With PBEsol on rescaled r2SCAN geometries, we obtain for cleavage fracture on (011̄2) planes in SiO₂ (silicon(IV) oxide) (space group P3₁21) (α-quartz, cleavage plane in a 0.23 Å gap between layers, leaving one O-terminated and one Si-terminated face) (remark: not checked against measurements; a lower magnetic state may have been missed; may depend on the slab's thickness; the slab may have begun to change phase, so it may depend on the thickness; the clean faces are a reconstruction, which may need heat to form; the indices depend on the axes' setting, which may be turned 180° about c from the usual one) a relaxed work of separation W_sep in the 1×1 surface cell (both surfaces combined) of 2.31 J/m². Calculations on decohesion at a (100) layer of yttrium atoms substituting for copper in Cu (copper) (space group Fm3̄m) (Y coverage 3.92 atoms nm⁻² or 1 per 4 primitive 1×1 cells, no net cell charge, cleavage through a 1.79 Å interlayer gap) with RPBE on rescaled r2SCAN geometries (remark: not checked against measurements) yield an energy per unit cross-sectional area to cleave into two relaxed surfaces of 1.676 J/m². With RPBE on rescaled r2SCAN geometries, we obtain for cleavage on the (001) plane of PdSi (space group Pnma) (MnP-type structure, axes b < a < c, cut between atomic planes 0.89 Å apart, with Si outermost on both sides) (remark: not checked against measurements) a relaxed work of separation W_sep in the 1×1 surface cell (both surfaces combined) of 2.72 J/m², an unrelaxed work of separation (both surfaces combined) of 2.88 J/m² and an ideal cleavage strength (rigid separation, estimated at the opening where the r2SCAN stress peaks) of 20.7 GPa. Calculations on cleavage fracture on (101̄1) planes in LiNbO₃ (lithium metaniobate) (space group R3c) (LiNbO₃-type structure, stepped cut in a 5.50 Å × 9.11 Å surface cell, in-plane angle 94°) with r2SCAN+rVV10 on r2SCAN geometries (remark: not checked against measurements; may depend on the slab's thickness; the slab may have begun to change phase, so it may depend on the thickness) yield an ideal work of separation to form two relaxed surfaces in the most favorable configuration found with r2SCAN of 2.60 J/m².